Calculated properties

We ran r2SCAN+rVV10 on the etch step *WOF + *F → WOF2(g) (the W is an adatom, and takes F from the terrace) on W(110) with a terrace F coverage of 0.9 nm⁻² (A = 1.13 nm² per surface cell) and found that its W-F distance at the transition state (a bond that the reaction forms) is 2.80 Å and its lower bound on the transition state's imaginary frequency is 80 cm-1.